Computed values

We ran LDA on a (100) slab of SnSi3 (Pmma, no. 51) (4.0 Å film, hydrogen-capped) and found that its calculated band gap is 1.42 eV.